Computed values

LiFeP(100) surface (P4/nmm, No. 129), 5.5 Å film; PET-OMat-S (machine-learned potential); E$_{surf}$ 1.50 J/m2
1T-LiTiS$_2$(10-10) surface (P-3m1, No. 164), 5.9 Å film; DFT (PBE) (remark: doubtful: it includes the strain energy of another functional's geometry); E$_{surf}$ 0.61 J/m2
CaSO4 (F-43m), (110) surface, 6.0 Å film; DFT (PBEsol); E$_{surf}$ 0.18 J/m2
Ni$_3$IrGe$_2$Si$_2$(100) surface (I4mm, No. 107), 4.6 Å film; DFT (PBE); E$_{surf}$ 0.95 J/m2